Calculated properties

We ran HSE06 + spin-orbit coupling on electrons in SrCl2·6H2O (P321) and found that its Seebeck coefficient at 900 K (doping 1e+18 per cm³) is -537 μV/K, its Seebeck coefficient at 900 K (doping 1e+19 per cm³) is -341 μV/K and its Seebeck coefficient at 900 K (doping 1e+20 per cm³) is -158 μV/K.
We ran r²SCAN on Ba2ZnSi2O7 (C2/c) (at 300 K) and found that its frequency below which heat is carried in 100 nm grains (50%) is 57 cm-1 and its frequency below which heat is carried in 100 nm grains (90%) is 211 cm-1.
When CoCaSrN$_{2}$ (C2/m, #12) (T = 300 K) is calculated with r²SCAN, the lattice thermal conductivity is 6.7 W/(m K), the isotopically pure lattice thermal conductivity is 6.7 W/(m K), the lattice thermal conductivity in 100 nm grains is 4.5 W/(m K), the lattice thermal diffusivity is 3.3 mm²/s, the isochoric heat capacity is 2.04 MJ/(m³ K) and the heat capacity weighted anharmonic linewidth percent of frequency is 2.1.
When NaYP2S6 (P-1) is calculated with r²SCAN, the formation energy is -1.09 eV per atom.
We ran r2SCAN+rVV10 on GaNaK$_{2}$As$_{2}$ (Ibam, #72) (T = 300 K) and found that its median speed (heat carriers along the worst direction) is 1.3 km/s and its median lifetime (heat carriers along the worst direction) is 11 ps.
We ran HSE06 + spin-orbit coupling on hole transport in Cu$_{2}$CaO$_{2}$ (I4$_{1}$/amd, #141) and found that its highest power factor over relaxation time (300 K) is 14 ×10¹⁰ W/(m K² s), its highest power factor over relaxation time (600 K) is 22 ×10¹⁰ W/(m K² s) and its highest power factor over relaxation time (900 K) is 21 ×10¹⁰ W/(m K² s).
We ran r2SCAN + spin-orbit coupling on holes in 1T-TiS2 (P-3m1) (remark: The undoped crystal's own electrons and holes change the coefficient by 10 μV/K or more up to 10¹⁹ per cm³ at 300 K, up to 10²⁰ at 600 K and up to 10²⁰ at 900 K, and the second set's often at heavier doping and lower temperature too. Those values hang on the gap, and on giving electrons and holes the same relaxation time. r2SCAN usually makes a gap too narrow. HSE06 gives these bands a gap of 0.57 eV) and found that its Seebeck coefficient at 900 K (doping 1e+18 per cm³) is 56 μV/K, its Seebeck coefficient at 900 K (doping 1e+19 per cm³) is 65 μV/K, its Seebeck coefficient at 900 K (doping 1e+20 per cm³) is 128 μV/K and its Seebeck coefficient at 900 K (doping 1e+21 per cm³) is 110 μV/K.
We ran r²SCAN on ErB2C2 (P4/mbm, no. 127) and found that its highest phonon frequency is 1362 cm-1, its mean phonon frequency is 588 cm-1, its Debye temperature of the mean phonon frequency is 1128 K, its widest phonon gap is 122 cm-1, its zero point energy is 109.4 meV/atom and its isochoric specific heat at 298 K is 0.333 J/(g K).